the reaction Ti(N(CH3)2)3(Cp)* → Ti(CH3NCH2)(N(CH3)2)2(Cp)* + H* on Si-terminated C54-TiSi2(111) precovered with 8.8 Cl per nm², 1.82 nm² cell by harmonic transition-state theory on r2SCAN+rVV10//rev-vdW-DF2 (remark: the same calculation in rev-vdW-DF2 missed its lab check on clean surfaces' barriers; the surface itself rearranges; counts from the reactant's rearranged layer; may include a further rebuilding of the surface; any barrier to entering the layer is left out; only an estimate, as no saddle converged; may be too fast, as any rise to the separated fragments isn't counted) => log10 of the reaction probability per collision from the gas (300 °C, if the layer doesn't block it) -2.3
diamond cubic Si (Fd-3m, cubic), substitutional Bi dopant paired with a substitutional Au dopant, +1 charge state, S = 3/2, near-C3v symmetry by DD-PBE0 on HSE06 geometries (remark: the ground state is unsure) => net spin on all the Au atoms 0.42 electrons, net spin on all the Bi atoms 0.19 electrons, net spin on all the Si atoms 2.38 electrons
Pt(PF3)3 adsorbate on Pt(111) by r2SCAN+rVV10//rev-vdW-DF2 (remark: the same calculation in rev-vdW-DF2 missed its lab check; some starts fell apart, so it may be short-lived) => formation energy (against Pt(s), HF(g), PH3(g) and H2(g)) -8.45 eV
amorphous indium gallium zinc oxide with an atomic ratio of In:Ga:Zn = 3:2:1, In atom (bonded to 5 O; 2.64 Å from the defect) at interstitial H (charge -1; as a hydroxyl; nearest metals In at 2.6 Å, Ga at 2.6 Å, In at 2.6 Å, In at 2.6 Å and Ga at 2.9 Å) by r2SCAN (remark: such values missed their lab check, which had only other elements; a learned potential made the glass; it may ionize in a larger cell; metals trap two of the electrons, and in HSE06 such forms are almost never as stable as charge +1) => quadrupole coupling C_Q of ¹¹⁵In 174 MHz, field-gradient asymmetry η 0.32
gaseous ZnMe(dmae), name: (2-dimethylaminoethoxo)(methyl)zinc by binary-encounter-Bethe (BEB) theory on G0W0 levels//ωB97X-D3(BJ) (remark: not checked against measurements) => total electron-impact ionization cross section at 70 eV 20.9 Å², total electron-impact ionization cross section at 100 eV 20.9 Å², total electron-impact ionization cross section at 200 eV 17.6 Å², total electron-impact ionization cross section at 500 eV 11.0 Å², total electron-impact ionization cross section at 1000 eV 6.85 Å²
N-vacancy defect near the interface between HfO2 and GaN(0001), 0.9-Å depth in GaN relative to interface 2, (000-1) (N-polar) GaN face adjoining HfO2, bonded to 3 Ga plus 1 Hf atoms by r2SCAN (remark: one site in one model; the same calculation in HSE06 missed its lab check) => effective correlation energy U (charge 0) -0.10 eV, effective correlation energy U (charge -1) 1.02 eV, effective correlation energy U (charge -2) -0.30 eV
Hf0.5Zr0.5O2:Pr (18.8 cat%) in the monoclinic P21/c phase with compensating V_O on 4.69% of sites, fully relaxed Hf13Zr13Pr6O61 supercell, one special quasi-random structure by r2SCAN+rVV10 (remark: not checked against measurements; the polar phase is strongly distorted; the monoclinic phase is strongly distorted) => energy relative to the polar Pca21 phase 43.1 meV per formula unit
Hf0.5Zr0.5O2 (polar orthorhombic Pca2₁) doped with Sc on 12.5% of the cation sublattice and charge-balanced by vacancies on 3.12% of O sites, epitaxial constraint: polar phase (111), biaxial strain 0%, orientation of lowest energy for this phase, 1 SQS, Hf14Zr14Sc4O62 by HSE06 on r2SCAN+rVV10 geometries (remark: not checked against measurements) => computed band gap (counting any defect levels) 5.24 eV
amorphous ternary oxide containing indium and gallium in a mole ratio of 2 to 1, O atom (bonded to 3 In and 1 Ga at 1.93 to 2.34 Å), pristine, quenched model 4 by r2SCAN (remark: such values missed their lab check; a learned potential made the glass) => quadrupole coupling C_Q of ¹⁷O -1.03 MHz, field-gradient asymmetry η 0.22
aminated monoclinic HfO2(001), with 3.8 bridging NH2 and 3.8 bridging OH per nm², Cl atom (bonded to Cl; accepting an H bond from N) of intact adsorbed Cl2, coverage 0.95 per nm² by PBEsol ΔSCF on r2SCAN+rVV10 geometries (remark: its lab check passed, but had no case like this; the surface is metastable, as it has a lower form; at best metastable, as a reacted form is lower; a bond of the surface opens) => core-level Cl 2p3/2 binding energy (from the vacuum level of the adsorbate-free surface, calibrated to one measured line) 202.04 eV
rutile GeO2, interstitial Pd atom by DD-RSH-CAM (remark: a lower state may be missing; this method missed its lab check on levels) => zero phonon line (electron capture at charge +3) 2.66 eV, relaxation energy (electron capture at charge +3) 1.24 eV, mean phonon energy (electron capture at charge +3) 77 meV, lower bound on the Huang Rhys factor (electron capture at charge +3) 16.2, classical barrier to nonradiative capture (electron capture at charge +3) 0.40 eV, emission peak if radiative (electron capture at charge +3) 1.42 eV
subsurface F_i beneath Co/Si-terminated CoSi(100), energetically most favourable site 2.15–4.3 Å into the slab, at 1.3 F atoms per square nanometre by RPBE on rescaled rev-vdW-DF2 geometries (remark: the same calculation in rev-vdW-DF2 missed its lab check on pure metals) => energy relative to F on the surface 5.92 eV
orthorhombic Ni1 Si1 (Pnma, orthorhombic), self-supporting film (orientation (001), thickness 1.11 nm), 16-atomic-layer slab, Si-terminated on both sides, unrelaxed spacing of 0.59 Å to the subsurface Ni layer, ordered F adlayer of 5.9 atoms/nm² on the top surface by r2SCAN (remark: not checked against measurements) => adsorption energy per F atom (against ½ F2, negative if bound, without zero-point energy) -4.66 eV
β-Si3N4 (10-10) surface without adsorbates, Cl atom (bonded to Si of the surface; one of 2 alike) of reacted ZrCl4 (split into Cl2Zr (on N and Si) and 2 × Cl (on Si)), at a coverage of 0.76/nm² by r2SCAN+rVV10 (remark: other products may be lower) => bond length Cl-Si (to the surface) 2.04 Å, height above the adsorbate-free surface's top heavy atom 2.5 Å
amorphous Ga-Zn oxide (Ga:Zn = 1:2), Zn atom (neighbours O at 1.89, 1.97, 2.01 and 2.02 Å; nearest metal Zn at 2.80 Å; 3.1 Å from the defect) at interstitial H (charge +1; as a hydroxyl; nearest metals Ga at 2.4 Å, Zn at 2.4 Å, Zn at 2.5 Å, Zn at 2.9 Å and Zn at 3.0 Å) by r2SCAN (remark: not checked against measurements; a learned potential made the glass; includes a lasting rearrangement of the glass; without the cell's charged background, about 0.2 eV higher per unit of positive charge; with the core hole its sign may differ) => initial-state Zn 1s binding-energy shift (relative to its element's mean in the defect-free film) 0.14 eV, initial-state Zn 1s binding-energy shift (relative to the same atom without the defect) 0.31 eV
cubic In2O3, substitutional Zn on the In site paired with substitutional Si on the In site, charge +1, spin 1/2, on the In site with 6 O at a mean 2.19 Å and the In site with 6 O at a mean 2.19 Å, about C1 symmetry, nucleus: O with 3 In at 2.12 to 2.20 Å and 1 O at 2.23 Å, with the most spin by PBEsol on HSE06 geometries (remark: a lower, rearranged state exists) => isotropic ¹⁷O hyperfine coupling a -44.1 MHz, axial ¹⁷O hyperfine coupling b (A∥ = a + 2b) -74.9 MHz, quadrupole coupling eQVzz/h of ¹⁷O -5.52 MHz, net spin on the atom (in its Voronoi cell) 0.487 electrons
the second transition state in the aqueous cleavage of the Si-N bond of SiF3-NHSi(OH)3 (a cluster model of silicon nitride) by acid hydrolysis with H3O⁺, 3 further explicit waters, etchant at 1 mol/L, associative path; at this point: H transfer by B3LYP-D4/C-PCM => Si-N distance (bond to the leaving group) 1.719 Å, magnitude of the imaginary frequency 183 cm-1
interstitial Cl in amorphous InGaZnO4 by DD-PBE0 (remark: a learned potential made the glass; not checked against measurements; a lower hop is often missed; one hop doesn't show how mobile it is) => standard deviation over sites of the lowest single-hop barrier (charge -1, Cl moves to another place) 0.67 eV
initially bare tetragonal SrTiO3(001), TiO2-ended, after replacing 2.5 O per nm² by 2 Br each, removal of one surface atom as SrBr2(g), 1.21 nm² cell by rev-vdW-DF2//r2SCAN+rVV10 (remark: not checked against measurements; a rebuilt layer, which a real surface needn't reach; an upper bound) => removal energy (at the easiest site found, with any ligands taken from the surface) 3.93 eV
reaction Ir(CH2CHCHCH2)(Cp)* → Ir(CH2CHCCH2)(Cp)* + H* on Ir(111) precovered with 5.6 CO per nm², in-plane cell area 1.61 nm² by harmonic transition-state theory on rev-vdW-DF2 (remark: this method missed its lab check on clean surfaces' barriers; the barrier may be too low, as DFT didn't follow the whole path; any barrier to entering the layer is left out; the saddle is mainly another motion than the bond's breaking; may be too fast, as any rise to the separated fragments isn't counted) => log10 of the reaction probability per collision from the gas (300 °C, if the layer doesn't block it) 0.0
monoclinic ZrO2 (P21/c), Ag on Zr's site, net spin 1 μB at charge 0 and 0 μB at charge -1 by HSE06 (remark: one charge is never the lowest (negative U); the same atoms are lower as another defect; the host also self-traps holes; such energies were too low in their lab check) => vertical photoionization energy (hole release from charge 0) 2.57 eV
interstitial hydrogen in amorphous indium tungsten oxide (In:W = 5:1), S3 (165-atom structural model) by HSE06 + transition-state theory with r2SCAN prefactors (remark: a learned potential made the glass; the activation energy is too high, to judge by measurements on In-Ga-Zn oxides) => log10 of the defect's diffusivity in cm²/s (charge +1, at 100 °C) -16.8, log10 of the defect's diffusivity in cm²/s (charge +1, at 200 °C) -13.5, log10 of the defect's diffusivity in cm²/s (charge +1, at 300 °C) -11.5, log10 of the defect's diffusivity in cm²/s (charge +1, at 400 °C) -10.1
hexagonal B2 Zr1 (P6/mmm, hexagonal), Li_i migration by optB86b-vdW on r2SCAN geometries (remark: not checked against measurements) => migration barrier (within the (001) plane) 0.94 eV, migration barrier (in all three dimensions) 1.83 eV
hexagonal Co (P63/mmc, hexagonal), surface step with line direction [0001] on the (10-10) plane, monolayer-high step on the unreconstructed (2-1-10) vicinal surface, 3.7 Å wide terraces with closely spaced top two planes, edge termination second lowest in PBEsol energy, with 5-fold coordinated Co as its least coordinated atom by RPBE on rescaled PBEsol geometries (remark: the same calculation in r2SCAN+rVV10 missed its lab check) => step formation energy per period 909 meV, step formation energy per length 223.4 meV/Å